[r²SCAN] orthorhombic Li₂C₂ (lithium carbide) (Immm, orthorhombic): elastic constant C44 = 21.4 GPa, elastic constant C55 = 28.3 GPa, elastic constant C66 = 17.4 GPa
[r²SCAN] hexagonal intermetallic YPt₄Ga₆ (P6̄m2, hexagonal): elastic constant C11 = 185 GPa, elastic constant C12 = 124 GPa, elastic constant C13 = 131 GPa, elastic constant C33 = 183 GPa, elastic constant C44 = 51.2 GPa
[r²SCAN] rhombohedral Sc₈Ge₃Te₄Se (R3̄m, rhombohedral): elastic constant C11 = 136 GPa, elastic constant C12 = 37.6 GPa, elastic constant C13 = 47.5 GPa, elastic constant C33 = 124 GPa, elastic constant C44 = 56.9 GPa, elastic constant C14 = -14.3 GPa
[r²SCAN] Zr3SiO (Cmcm): elastic constant C44 = 85.3 GPa, elastic constant C55 = 115 GPa, elastic constant C66 = 123 GPa
[r²SCAN] tetragonal intermetallic TaWMo₂ (P4/mmm, tetragonal): elastic constant C11 = 478 GPa, elastic constant C12 = 165 GPa, elastic constant C13 = 165 GPa, elastic constant C33 = 474 GPa, elastic constant C44 = 105 GPa, elastic constant C66 = 100 GPa
[r²SCAN] CaMg2Ag2Sn2 (R-3m): elastic constant C11 = 117 GPa, elastic constant C12 = 36.9 GPa, elastic constant C13 = 20.6 GPa, elastic constant C33 = 75.8 GPa, elastic constant C44 = 21.0 GPa, elastic constant C14 = 13.4 GPa
[r²SCAN] monoclinic intermetallic Rh₃PdSn₄ (Pm, monoclinic): elastic constant C44 = 43.4 GPa, elastic constant C55 = 72.7 GPa, elastic constant C66 = 93.5 GPa, elastic constant C15 = 0.8 GPa, elastic constant C25 = -1.4 GPa, elastic constant C35 = 1.7 GPa
[r²SCAN] tetragonal sodium erbium molybdenum oxide (Na₅ErMo₄O₁₆) (I4₁/a, tetragonal): elastic constant C11 = 96.3 GPa, elastic constant C12 = 35.6 GPa, elastic constant C13 = 41.6 GPa, elastic constant C33 = 86.2 GPa, elastic constant C44 = 24.8 GPa, elastic constant C66 = 22.8 GPa
[r²SCAN] monoclinic intermetallic Ba₄RhAg₂ (C2/m, monoclinic): elastic constant C44 = 13.4 GPa, elastic constant C55 = 10.2 GPa, elastic constant C66 = 12.2 GPa, elastic constant C15 = -0.6 GPa, elastic constant C25 = 0.2 GPa, elastic constant C35 = -3.1 GPa
[r²SCAN] monoclinic CaAl₂Si₃O₁₀·2H₂O (Cc, monoclinic): elastic constant C46 = 2.3 GPa
[r²SCAN+U+rVV10] monoclinic Cs₃TiCl₆ (cesium hexachlorotitanate(III)) (C2/c, monoclinic): elastic constant C46 = -0.8 GPa
[r²SCAN] Sc3Mg4Al (Immm): elastic constant C11 = 74.9 GPa, elastic constant C12 = 42.5 GPa, elastic constant C13 = 47.5 GPa, elastic constant C22 = 124 GPa, elastic constant C23 = -4.2 GPa, elastic constant C33 = 108 GPa
[r²SCAN] wurtzite lithium bromide (P6₃mc, hexagonal): elastic constant C11 = 30.9 GPa, elastic constant C12 = 17.1 GPa, elastic constant C13 = 15.2 GPa, elastic constant C33 = 32.5 GPa, elastic constant C44 = 6.9 GPa
[r²SCAN+U] pyrochlore Er₂V₂O₇: elastic constant C11 = 385 GPa, elastic constant C12 = 136 GPa, elastic constant C44 = 90.8 GPa
[r²SCAN] orthorhombic calcium platinum arsenide (Ca₃Pt₄As₄) (Pmmm, orthorhombic): elastic constant C11 = 116 GPa, elastic constant C12 = 48.4 GPa, elastic constant C13 = 65.1 GPa, elastic constant C22 = 187 GPa, elastic constant C23 = 104 GPa, elastic constant C33 = 215 GPa
[r²SCAN] monoclinic calcium silver silicide (Ca₂AgSi₂) (C2/m, monoclinic): elastic constant C46 = 8.1 GPa
[r²SCAN] HfNiCu (Cmcm): elastic constant C44 = 53.2 GPa, elastic constant C55 = 101 GPa, elastic constant C66 = 79.7 GPa
[r²SCAN+rVV10] monoclinic SiSe (silicon monoselenide) (C2, monoclinic): elastic constant C11 = 70.2 GPa, elastic constant C12 = 23.0 GPa, elastic constant C13 = 19.3 GPa, elastic constant C22 = 94.8 GPa, elastic constant C23 = 3.8 GPa, elastic constant C33 = 21.7 GPa
[r²SCAN] monoclinic lanthanum gold silicide (La₃Au₂Si₄) (C2/m, monoclinic): elastic constant C11 = 161 GPa, elastic constant C12 = 62.2 GPa, elastic constant C13 = 55.1 GPa, elastic constant C22 = 174 GPa, elastic constant C23 = 64.5 GPa, elastic constant C33 = 173 GPa
[r²SCAN] ZrCo2Al5 (I4/mmm): elastic constant C11 = 255 GPa, elastic constant C12 = 60.8 GPa, elastic constant C13 = 84.9 GPa, elastic constant C33 = 220 GPa, elastic constant C44 = 110 GPa, elastic constant C66 = 121 GPa
[r²SCAN] Nb6VMo5 (Immm): elastic constant C11 = 294 GPa, elastic constant C12 = 133 GPa, elastic constant C13 = 190 GPa, elastic constant C22 = 364 GPa, elastic constant C23 = 128 GPa, elastic constant C33 = 296 GPa
[r²SCAN] cubic vanadium cobalt arsenide (V₆CoAs) (Pm3̄, cubic): elastic constant C11 = 356 GPa, elastic constant C12 = 128 GPa, elastic constant C44 = 86.2 GPa
[r²SCAN] monoclinic Au₂(Se₂O₅)(SeO₃)₂ (C2/c, monoclinic): elastic constant C44 = 10.9 GPa, elastic constant C55 = 8.9 GPa, elastic constant C66 = 6.8 GPa, elastic constant C15 = -18.0 GPa, elastic constant C25 = -3.5 GPa, elastic constant C35 = 0.9 GPa
[r²SCAN] Ca3GaAs3 (Pnma): elastic constant C44 = 35.1 GPa, elastic constant C55 = 33.6 GPa, elastic constant C66 = 33.1 GPa